Calculated properties

formula  system  functional  remark  result
H-covered Si(110)  reaction GaCl3(g) + H* → GaCl2* + HCl(g) (exchange with a surface group; the two bonds swap partners) at a surface Si atom, 1.25 nm² cell  RPBE//r2SCAN+rVV10  not checked against measurements  adsorption energy before reaction (negative if bound) 0.19 eV
amorphous SiO2 slab terminated with OH at an areal density of 4.1 nm⁻²  etch step (*O)SiF3 + NH3(g) → *OH + SiF3(NH2)(g) (NH3 breaking the last Si-O back bond; once the site has reacted with 2 HF), Si site, reactant r(Si-F) = 1.56, 1.57, 1.57 Å and r(Si-O) = 1.60 Å, rupture of the 1.60 Å bond, A_cell = 1.45 nm²  HSE06-D3(BJ)//r2SCAN+rVV10 with a CCSD(T) cluster correction  not checked against measurements; one patch of a glass that a learned potential made; one site of one small amorphous model; the surface is metastable, as it has a lower form  adsorption energy before reaction (negative if bound) -0.84 eV; reaction energy (from the separated reactants to the separated products) 0.60 eV; reaction energy (from the separated reactants to the adsorbed products, before desorption) 0.11 eV; desorption energy of the gaseous product 0.49 eV
(100)-(2×1) Si0.5Ge0.5 with one Cl on each dimer atom  etch step (*Si)SiCl3 + HCl(g) → *SiH + SiCl4(g) (HCl breaking the last Si-Si back bond; once the site has reacted with 2 Cl2), surface unit cell of 1.22 nm²  r2SCAN+rVV10  not checked against measurements; includes the strain of a crowded layer; one random arrangement of the alloy  adsorption energy before reaction (negative if bound) -0.21 eV
bare monoclinic HfO2(001)  etch step *HfBr2 + HBr(g) → *HfBr2-Br + H (on 1 O) (HBr splitting its H-Br bond; once the site has reacted with 2 HBr), 1.06 nm² cell  ωB97M-V//r2SCAN+rVV10  not checked against measurements; the surface is metastable, as it has a lower form  adsorption energy before reaction (negative if bound) -0.30 eV
fluorinated α-Al2O3(0001) with 15.3×10¹⁴ F/cm²  ligand transfer F* + AlCl3 → Cl* + AlFCl2, which hands Cl to a top Al atom (originally bonded to 3 O and 3 F), surface unit cell of 1.37 nm²  r2SCAN+rVV10  not checked against measurements  adsorption energy before reaction (negative if bound) -0.41 eV; reaction energy (from the separated reactants to the separated products, in the surface's lowest form found) 0.92 eV
Cl-passivated Ge(111)  reaction GeH4(g) + Cl* → H* + GeH3Cl(g) (exchange with a surface group; the two bonds swap partners) at a surface Ge atom, surface cell area 1.25 nm²  rev-vdW-DF2//r2SCAN+rVV10  not checked against measurements  adsorption energy before reaction (negative if bound) -0.13 eV; reaction energy (from the separated reactants to the separated products) 0.04 eV; reaction energy (from the separated reactants to the adsorbed products, before desorption) -0.23 eV; desorption energy of the gaseous product 0.26 eV
(0001) face of beta-Si3N4 carrying 6.0 NH2 and 6.0 NH groups per square nanometer  etch step (*N)ZrF3 + H2O(g) → *NH + ZrF3(OH)(g) (H2O breaking the last Zr-N back bond; once the site has reacted with 2 HF; Zr in place of the reacting Si atom; the site also has a dative bond to *NH2), 1.50 nm² supercell  r2SCAN+rVV10  not checked against measurements  adsorption energy before reaction (negative if bound) -0.62 eV; reaction energy (from the separated reactants to the separated products) 0.86 eV; reaction energy (from the separated reactants to the adsorbed products, before desorption) -1.01 eV; desorption energy of the gaseous product 1.87 eV
CoCl2(10-14)  ligand transfer Cl* + Zn(C2H5)2 → C2H5* + ZnCl(C2H5), which hands C2H5 to a top Co atom (originally bonded to 5 Cl), 1.49 nm² cell  HSE06-D3(BJ)//r2SCAN+rVV10  not checked against measurements  adsorption energy before reaction (negative if bound) -0.78 eV
amorphous InGaZnO4 surface bearing 6.9 OH per square nanometre  etch step *Ga + *OH + HI(g) → *Ga-I + H2O(g) (HI turning OH into H2O, with its I going to Ga), surface unit cell of 1.16 nm²  RPBE//r2SCAN+rVV10  not checked against measurements; one patch of a glass that a learned potential made; the surface is metastable, as it has a lower form  adsorption energy before reaction (negative if bound) 0.17 eV; reaction energy (from the separated reactants to the separated products) -0.92 eV; reaction energy (from the separated reactants to the adsorbed products, before desorption) -1.26 eV; desorption energy of the gaseous product 0.33 eV
otherwise hydrogen-terminated GaN(0001) surface with one substitutional scandium atom on the nearest same-sublattice top-layer site not bonded to the reaction site  reaction NH3(g) + CH3* → NH2* + CH4(g) (exchange with a surface group; the molecule's H atom bonds to the surface group's C atom, and the rest of the molecule stays on the surface) at a surface Ga atom, three-quarters of the surface atoms H-terminated, an adjacent Ga among them, A = 1.05 nm² per cell  ωB97M-V//r2SCAN+rVV10  not checked against measurements; the surface rearranged as it relaxed  adsorption energy before reaction (negative if bound) -1.19 eV; reaction energy (from the separated reactants to the separated products) 0.12 eV; reaction energy (from the separated reactants to the adsorbed products, before desorption) 0.21 eV
fluorinated β-Ga2O3(010), with 11.6 F per nm²  ligand transfer F* + HI → I* + HF, which hands I to a top Ga atom (originally bonded to 3 F and 2 O), 1.37 nm² cell  HSE06-D3(BJ)//r2SCAN+rVV10  not checked against measurements; the surface is metastable, as it has a lower form  adsorption energy before reaction (negative if bound) -0.77 eV; reaction energy (from the separated reactants to the adsorbed products, before desorption) -1.36 eV; reaction energy (from the separated reactants to the separated products, in the surface's lowest form found) -1.01 eV
clean GaN(000-1) with a 2×2 Ga-adatom reconstruction  reaction CH4(g) → CH3* + H* (dissociative adsorption; CH3 goes to the Ga adatom and H to the N rest atom) at an adatom and the nearest rest atom (bare Ga and bare N), surface cell area 1.05 nm²  RPBE//r2SCAN+rVV10  not checked against measurements  adsorption energy before reaction (negative if bound) 0.09 eV; reaction energy (from the separated reactants to the product) -2.11 eV